HSE predicts that SrCaF4 (I41/amd) has a formation energy of -4.1 eV per atom.
r²SCAN predicts that V<sub>2</sub>Ru<sub>3</sub>Zn (#123) (-2.4% [001] uniaxial strain, lateral dimensions fixed) has a mean distance to the nearest neighbour of 2.528 Å, a shortest distance from Zn to its first shell of neighbours of 2.611 Å and a longest distance from Zn to its first shell of neighbours of 2.991 Å.
SCAN predicts that TiNiP (P63/mmc) has a volume of 13 Å³ per atom.
r²SCAN gives TiSiTa2C4 (P2/m) a formation energy of -0.4 eV per atom.
r²SCAN predicts that YAlF6 (Fm-3m) has a lowest optical phonon at the zone centre (negative if imaginary) of -25.45 cm⁻¹.
GGA-PBEsol gives SnGe<sub>6</sub>Si (#156) (pressure: 1 GPa) a volume of 23 Å³ per atom.
r²SCAN gives CaTaIr<sub>2</sub>Al (#119) (constrained to the CaZrIr<sub>2</sub>Al lattice) a density of states within about 0.2 eV of the Fermi level of 0.611 states/eV per atom, a Drude plasma energy (mean over directions) of 3.509 eV, a Drude plasma energy (in the basal plane) of 3.405 eV, a Drude plasma energy (along c) of 3.708 eV, a resistivity times mean free path, ρλ (mean over directions) of 15.19 10⁻¹⁶ Ω m² and a resistivity times mean free path, ρλ (in the basal plane) of 16.25 10⁻¹⁶ Ω m².
HSE06+D3 gives NbSe<sub>2</sub>H (#160) a volume of 17 Å³ per atom.